MgTi (No. 59) by r²SCAN → states at the Fermi level 0.49 per eV per atom
AgAlI4 (No. 82) by r2SCAN+rVV10 → formation energy -0.61 eV/atom
NpCuAs2 (No. 129) by r²SCAN → plasma frequency 3.38 eV, rms Fermi velocity 4.91 ×10⁵ m/s, resistivity times mean free path 23.3 ×10⁻¹⁶ Ω m², lowest plasma frequency 0.79 eV, highest plasma frequency 4.10 eV, resistivity times mean free path along best axis 15.9 ×10⁻¹⁶ Ω m²
K4AgNp3O12 (Im-3m) by r2SCAN+U → mean Bader basin volume (K) 18.4 Å³, mean Bader basin volume (Ag) 16.4 Å³, mean Bader basin volume (Np) 13.8 Å³, mean Bader basin volume (O) 14.8 Å³
Y3Au4Sn4 (No. 71) by r²SCAN → reflectance (450 nm) 53 %, reflectance (550 nm) 51 %, reflectance (633 nm) 54 %, reflectance (650 nm) 54 %
SrGa2SnO6 (No. 148) by r²SCAN → bulk modulus 114 GPa
AmB4O8 (No. 15) by r²SCAN → electron density of states mass 11 m_e, effective density of conduction states at 300 K 9.1e+20 per cm³, distance to the next conduction band of its spin 0.00 eV, distance to the conduction bottom of the other spin 2.19 eV, hole mass 6.7 m_e, hole density of states mass 5.0 m_e
ordered Sr0.25Ca0.75S (No. 123) by r²SCAN → electrons per atom (filled shells, S 3p) 5.5, band centre from the valence band top (filled shells, S 3p) -1.32 eV
Ca4P6O19 (No. 2) by r2SCAN shifted to the HSE06 gap → refractive index at 589 nm (at 55° from b) 1.61, refractive index at 589 nm (at 48° from b) 1.61, refractive index at 589 nm (at 37° from a) 1.62
NdCo2In (Pmma) by r²SCAN → electrons per atom (filled shells, Nd 5d) 2.4, band centre from the Fermi level (filled shells, Nd 5d) -2.31 eV, electrons per atom (filled shells, Co 3d) 7.7, band centre from the Fermi level (filled shells, Co 3d) -2.83 eV, electrons per atom (filled shells, In 5s) 1.2, band centre from the Fermi level (filled shells, In 5s) -6.01 eV
CaScIr (No. 129) by r²SCAN → interband ε2 (3 eV) 12, interband ε2 (5 eV) 9.3
CaPd5Sn3 (No. 63) by r²SCAN → states at the Fermi level 0.40 per eV per atom